Computed values

With r2SCAN meta-GGA, we obtain for RhZn15 in P-6m2 a nearest neighbours (Zn–Zn) of 2.63 Å and a nearest neighbours (Rh–Zn) of 2.64 Å. Calculations on Mg8Pd2Cu in C2/m with r2SCAN meta-GGA yield a unscreened plasma energy of free electrons of 6.33 eV, a least unscreened plasma energy over polarisations of 5.63 eV, a lowest plasmon of 11.23 eV, a plasmonic quality −ε1/ε2 at 633 nm of 1.5, a sunlight absorbed by an opaque piece of 20 % and a daylight through a 10 nm film of 30 %. Calculations on Cs3KMg2Cl8 in P-3m1 with HSE06 hybrid DFT yield a computed least direct gap of 6.43 eV and a computed band gap with spin-orbit coupling of 6.39 eV. Calculations on Ta2Co2GaSb in I-42d with r2SCAN meta-GGA yield a bulk modulus of 188 GPa.